| compound | case | functional | remark | result |
|---|---|---|---|---|
| gas-phase reaction e + CrO₂Cl(NH₂) → CrOCl(NH₂) + O⁺ + 2e | - | PBE0-D3(BJ)//ωB97X-D3(BJ) | not checked against measurements; the double hybrid and the other functionals disagree | thermochemical threshold energy at 0 K 17.90 eV |
| β-Si₃N₄(101̄0) surface bearing 4.5 NH₂ and 4.5 NH per nm², with adsorbed HF | adsorbed without dissociation, 0.76/nm² | RPA+rSE@PBEsol//r2SCAN+rVV10 | not checked against measurements | adsorption energy (negative if bound) -0.77 eV |
| layered hexagonal (held flat) ZnO with Mg on 50% of the cation sites, with the dopants filling whole columns along c | stress-free, Zn24Mg24O48 cell | PBEsol | not checked against measurements | lattice constant a 3.467 Å; lattice constant c 4.292 Å |
| dissociation of SeOCl₂ into SeOCl and Cl in the gas phase | - | PBE0-D3(BJ)//ωB97X-D3(BJ) | not checked against measurements | bond dissociation energy at 0 K 2.22 eV |